At the r2SCAN level, a self-trapped hole in rhombohedral AgBiSe2 (space group R-3m) (remark: no self-trapped carrier was found) shows an energy gain upon self-trapping of 0.00 eV. At the r2SCAN level, a self-trapped hole (STH) in RhScF6 (space group R-3) shows an energy gain upon self-trapping of 1.03 eV, a level position above the VBM of 2.15 eV, a distortion energy E_dist of 1.12 eV and a hopping activation energy E_a of 0.37 eV. According to r2SCAN, electron self-trapping in MgK2H4 (space group I4/mmm) (remark: no self-trapped carrier was found) has an energy gain upon self-trapping of 0.00 eV. At the r2SCAN level, electron self-trapping in PbUO8Se2 (space group Pmc2_1) shows an energy gain upon self-trapping of 0.74 eV, a level position below the CBM of 1.44 eV, a distortion energy E_dist of 0.70 eV and a hopping activation energy E_a of 0.25 eV. At the r2SCAN+rVV10 level, a self-trapped electron in Ba2InSbSe5 (space group Cmc21) (remark: By its imaginary polar vibration the perfect crystal would distort at 0 K, and these numbers are for the undistorted form; no self-trapped carrier was found) shows an energy gain upon self-trapping of 0.00 eV. According to r2SCAN+rVV10, a self-trapped hole in AgAl3As2Te2 (space group P-4m2) (remark: no self-trapped carrier was found) has an energy gain upon self-trapping of 0.00 eV. At the r2SCAN level, electron self-trapping in α-PbO2-type GeO2 (remark: no self-trapped carrier was found) shows an energy gain upon self-trapping of 0.00 eV. At the r2SCAN level, a self-trapped hole (STH) in Ga2ZnSiAs4 (space group I-42m) (remark: no self-trapped carrier was found) shows an energy gain upon self-trapping of 0.00 eV. According to r2SCAN, a self-trapped electron in AgZnPO4 (space group P21/c) (remark: no self-trapped carrier was found) has an energy gain upon self-trapping of 0.00 eV. At the r2SCAN+rVV10 level, a self-trapped electron in MgCdZn2Se4 (space group I-42m) (remark: no self-trapped carrier was found) shows an energy gain upon self-trapping of 0.00 eV. At the r2SCAN level, a self-trapped hole (STH) in Ba4B2ON4 (space group Cmce) shows an energy gain upon self-trapping of 0.25 eV, a level position above the VBM of 0.82 eV and a distortion energy E_dist of 0.57 eV. At the r2SCAN+rVV10 level, a self-trapped electron in Tl3VSe4 (space group I-43m) (remark: no self-trapped carrier was found) shows an energy gain upon self-trapping of 0.00 eV.